Calculated properties

Formula  Functional  Remark  Result
gallium arsenide/Zn₀.₈₁₂₅Mg₀.₁₈₇₅S₀.₄₃₇₅Se₀.₅₆₂₅ on a (110) GaAs substrate  HSE06 + SOC  -  hole barrier from the first layer into the second 1.329 eV; computed first layer's gap 1.304 eV; computed second layer's gap 2.699 eV
iridium(110) [Fm-3m] on a silver copper sulfide (010) [Cmcm] substrate  r2SCAN+rVV10 with HSE06 band edges  this method failed a lab check: a barrier's change between two metals on one substrate  electron barrier 0.72 eV; hole barrier 0.41 eV